First-principles data

one F atom replacing one O atom in a-InGaZnO$_4$ cooled at a rate of 270 K ps⁻¹, oxygen site, original nearest neighbors: Ga 1.82 Å, In 2.13 Å, In 2.18 Å
functional: HSE06 (relaxed in HSE06)
remark: a learned potential made the glass; not checked against measurements; one site in one model
(1+/1−) charge transition level below the CBM: -0.49 eV